Simulation summary

Crystal  Symmetry  System  Functional  Remark  Cell volume per atom [A^3/atom]
CuNaH2S2  Pccm  biaxially strained by -0.5% in the (010) plane  PET-OMat-S+D3(BJ) (machine-learned potential)  doubtful: it relaxed to a cell whose proportions differ from the given one's by over 8%  15.1